According to r²SCAN, ordered GeTe0.5S1.5 in C2 (-0.5% [010] uniaxial strain) has a mean electron mass of 0.71 electron masses.
At the GFN1-xTB (tight binding) level, Ti in P6/mmm (+2.4% shear strain between [11-20] and [1-100]) shows an energy relative to the unstrained cell of 1.800 meV/atom and a shear stress of 1.296 GPa.
According to HSE, Sn5C4O in Immm ((001) biaxial strain, ε = +3%) has a calculated band gap of 0.00 eV.
According to r²SCAN, CuAg4CoW2 in P4/mmm (with the lattice vectors of W2CoPt4Cu) has a calculated band gap of 0.00 eV.
According to r²SCAN, tantalum(V) nitride in Cmcm (-1.5% [001] uniaxial strain) has a longest distance from N to its first shell of neighbours of 2.266 Å and a mean transverse strain of 0.370 %.
At the MVS level, Co4IrTa in F-43m shows a net moment of 1.24 μB per atom.
According to HSE, Al4Ga2N3As3 in P3m1 has a density of states within about 0.4 eV of the Fermi level of 0.042 states/eV per atom.
According to r²SCAN, AuCo8Hf3 in R3m has a volume of 13.4 Å³ per atom.
At the MACE-MPA-0 (machine-learned potential) level, wurtzite cadmium telluride in P6_3mc (+4.5% shear, axes [0001] and [11-20]) shows an energy relative to the unstrained cell of 2.322 meV/atom and a shear stress of 0.452 GPa.
At the PBEsol+DMFT level, ordered Ti0.25Zr0.75SSe in P3m1 (with the lattice vectors of TiW3S4Se4) shows a largest lasting moment of a d shell in the paramagnet of 0.000 μB, a largest instantaneous moment of a d shell of 1.492 μB and a mass enhancement of the quasiparticles of 1.008.
At the MACE-MPA-0 (machine-learned potential) level, Cu4AuY in F-43m shows a lowest optical phonon at the zone centre (negative if imaginary) of 77.40 cm⁻¹.
At the GGA-PBEsol level, Ga2STe2 in Imm2 ((100) biaxial strain, ε = +0.75%) shows a volume of 28.3 Å³ per atom.
According to rev-vdW-DF2, alpha-Y2Si2O7 in P-1 (-1% uniaxial strain along [001]) has a calculated band gap of 4.81 eV.
According to r²SCAN, manganese germanium nitride in P6_3/mmc has a density of 6.030 g/cm³, a mean distance to the nearest neighbour of 1.913 Å, a lattice constant a of 2.911 Å, a lattice constant c of 11.67 Å and a mean distance from the Ge site to its 2 nearest neighbours of 1.895 Å. When MnGeN2 (MgGeN2 type, orthorhombic, Pna21) is measured, the density is 5.15 g/cm³ (hydrostatic displacement in CCl4).
According to AK13, MgZn5S4Se2 in P3m1 (at 3 GPa) has a hole mass (harmonic mean over directions) of 0.593 m_e.
According to GGA-PBEsol, ZnAuPtNi in P4/mmm (without spin polarization) has a density of states within about 0.4 eV of the Fermi level of 0.935 states/eV per atom and an energy relative to the ferromagnetic start of 0.99 meV per Ni atom.
According to MS1, Cu4AgNb in F-43m has a density of states within about 0.2 eV of the Fermi level of 0.419 states/eV per atom.
According to MACE-MPA-0 (machine-learned potential), CaAuGa6 in P4/mmm has a volume of 20.5 Å³ per atom.
According to GGA-PBEsol, LuHf2NbO8 in I-4m2 has a hole mass (harmonic mean over directions) of 3.948 m_e.
According to GGA-PBEsol, Sn2Os3Nb2 in R3m (-1% [0001] uniaxial strain) has a volume of 17.5 Å³ per atom.
At the HSE level, TiTaNiSi5 in P4/mmm shows a lowest optical phonon at the zone centre (negative if imaginary) of -170.5 cm⁻¹.
At the GFN1-xTB (tight binding) level, TaSi4C5 in P3m1 shows a lowest optical phonon at the zone centre (negative if imaginary) of 71.04 cm⁻¹.
According to SCAN, BiBaSbB2O7 in R3 has a hole mass (harmonic mean over directions) of 1.217 m_e.
According to GGA-PBEsol, hexagonal ditantalum nitride in P-31m has a density of states within about 0.2 eV of the Fermi level of 0.349 states/eV per atom.